First-principles data

When a random alloy of Sc0.75Ta0.25CoGe (space group Pnma) is calculated with r2SCAN meta-GGA, the mean sizes of spin moments in atomic spheres (Co) is 0.98 μB.